{"formula": "orthorhombic NpUO2F4", "sg": "Pmc21", "xc": "r2SCAN+rVV10", "ΔEf [eV per atom]": -3.87}
{"formula": "rhombohedral FeNa2TeO6", "sg": "R3", "xc": "r2SCAN+U", "mean atomic volume [A^3/atom]": 12.2}
{"formula": "hexagonal CuMgGd", "sg": "P-62m", "xc": "r2SCAN", "calculated electronic band gap [eV]": 0.00}
{"formula": "rhombohedral AlSbF6", "sg": "R-3", "xc": "r2SCAN+rVV10", "Sb s-orbital contribution to the top of the valence band [%]": 38}